Benchmark for Li2PdF6 (P42/mnm)

### Density
| source | value | notes |
|---|---|---|
| r2SCAN+rVV10 | 4.14 g/cm³ | calculated |
| r2SCAN0 | 4.15 g/cm³ | calculated |
| r²SCAN | 4.06 g/cm³ | calculated |
| experiment | 4.02 g/cm³ | Na2SnF6 type, X-ray |
| experiment | 4 g/cm³ | Na2SnF6 type, pycnometry |